Q: What does r²SCAN give for RbGaO2 in Pna21?
A: The volumetric mass density is 4.73 g cm⁻³, the formation energy with respect to competing phases is 9 meV/atom and the atomization energy per atom is 4.32 eV per atom.